Simulation summary

We ran r2SCAN on BeB<sub>2</sub>C<sub>2</sub> (space group Pmmn, #59) and found that its computed lowest direct bandgap is 0.98 eV.
When Ca<sub>2</sub>MgBiH<sub>4</sub> (space group P4/mmm, #123) is calculated with PBE, the E<sub>f</sub> is -0.45 eV/atom.
We ran r2SCAN on CuZnP (space group F-43m, #216) and found that its ε<sub>s</sub> is 36.9.
When RbInSi<sub>2</sub>S<sub>6</sub> (space group P3<sub>2</sub>, #145) is calculated with r2SCAN+rVV10, the E<sub>f</sub> is -0.97 eV/atom.